DFT-r2SCAN run on La₂Zn₂Al₃ [P2₁/m, #11], neutral vacancy on the La sublattice (12-fold site), periodic cell with 28 atoms finished: density of states within about 0.4 eV of the Fermi level = 0.595 states/eV per atom
PBEsol+D3 run on AsSeCl [C2/m] finished: lowest optical phonon at the zone centre (negative if imaginary) = 69.61 cm⁻¹